DFT results

cubic SnSi3C4 (#215), [111] axis strained uniaxially by -0.8% by DFT (PBEsol) → calculated bandgap 1.72 eV
orthorhombic TiTaSi2 (#71), (010) plane strained biaxially by +1% by DFT (PBE) → length of lattice vector a 3.607 angstrom, unit cell dimension b 4.514 angstrom, c-axis lattice parameter 7.595 angstrom, ρ_calc 7.654 g/cm3, mean nearest-neighbor separation 2.607 angstrom, shortest bond length from Si to its first coordination sphere 2.594 angstrom
Tl8TeS3Se4 (P3m1), on the lattice of In8TeS3Se4 by r2SCAN+D3(BJ) → mean nearest-neighbor separation 2.674 angstrom, Tl-site bond length averaged over the 4 nearest neighbours 2.713 angstrom
orthorhombic CdZnSeTe (#25), (100) plane strained biaxially by -0.8% by SevenNet-l3i5+D3(BJ) (machine-learned potential) → min. optical phonon freq. at Γ (imag. as negative) 37.94 1/cm
monoclinic Ba2LaNbO6 (#12), (010) plane strained biaxially by -2.4% by r2SCAN meta-GGA → length of lattice vector a 10.27 angstrom, unit cell dimension b 6.225 angstrom, c-axis lattice parameter 6.023 angstrom, ρ_calc 6.350 g/cm3, mean nearest-neighbor separation 2.149 angstrom, shortest bond length from La to its first coordination sphere 2.328 angstrom
orthorhombic Ba4AlSn3 (#25), +3.6% biaxial (001) strain at constant perpendicular cell length by DFT (PBE) → electronic density of states near the Fermi level (within about 0.2 eV) 0.534 states/eV per atom, strain energy 19.06 meV atom⁻¹, ⟨σ∥⟩ (tension positive) 2.069 GPa
rhombohedral ScTaC2 (#166), (0001) plane strained biaxially by +0.8% by DFT (PBEsol) → electronic density of states near the Fermi level (within about 0.2 eV) 0.149 states/eV per atom, strain energy 2.475 meV atom⁻¹, ⟨σ∥⟩ (tension positive) 4.234 GPa
cubic Sn3Bi2 (#224), [111] axis strained uniaxially by +3% by DFT (PBE) → length of lattice vector a 7.324 angstrom, ρ_calc 6.553 g/cm3, mean nearest-neighbor separation 3.167 angstrom, shortest bond length from Bi to its first coordination sphere 3.166 angstrom, distance from Bi to its farthest first-shell neighbor 3.184 angstrom, ⟨ε⊥⟩ -1.484 %